Simulation summary

[LDA] (111) antifluorite lithium oxide surface, slab thickness = 7.9 Å (remark: doubtful: it includes the strain energy of another functional's geometry): surface energy γ = 0.84 J m-2
[LDA] MgO (Fm-3m), (110) surface, 15.0 Å film (remark: doubtful: it includes the strain energy of another functional's geometry): surface energy γ = 2.47 J m-2; vs observed: MgO (Fm-3m): mean surface energy = 1 J/m² (298 K, in vacuum or inert gas)
[LDA] (11-20) layered hexagonal aluminum nitride surface, slab thickness = 5.0 Å (remark: doubtful: it includes the strain energy of another functional's geometry): surface energy γ = 2.38 J m-2
[r2SCAN+D3(BJ)-ATM] (110) chalcopyrite copper aluminum diselenide surface, slab thickness = 6.0 Å: surface energy γ = 0.55 J m-2
[PET-OMat-S (machine-learned potential)] (111) body-centered cubic niobium surface, slab thickness = 5.6 Å: surface energy γ = 2.28 J m-2; vs observed: Nb (Im-3m): mean surface energy = 2.1 J/m² (high temperature, printed temperature unit doubtful)
[r2SCAN] (001) rock-salt lanthanum arsenide surface (Fm-3m), slab thickness = 9.2 Å: surface energy γ = 0.63 J m-2
[CHGNet 0.3.0 (machine-learned potential)] (100) BAl2P2As surface (Imm2), slab thickness = 3.7 Å: surface energy γ = 0.44 J m-2
[revPBE] (111) fluorite-type lutetium dihydride surface (Fm-3m), slab thickness = 11.6 Å (remark: doubtful: it includes the strain energy of another functional's geometry): surface energy γ = 0.75 J m-2
[PBE] zircon (ZrSiO4), (110) slab, slab thickness = 4.7 Å: surface energy γ = 1.11 J m-2
[r2SCAN] Te (Pm-3m), (001) surface, 12.8 Å film (remark: doubtful: it includes the strain energy of another functional's geometry): surface energy γ = 0.17 J m-2
[MACE-MPA-0+D3(BJ) (machine-learned potential)] (100) ordered NaCl0.6Br0.4 surface (C2/m), slab thickness = 13.6 Å: surface energy γ = 0.39 J m-2
[PET-OMAD-S (machine-learned potential)] (111) AuCu3-type YSn3 surface (Pm-3m), slab thickness = 8.1 Å: surface energy γ = 0.48 J m-2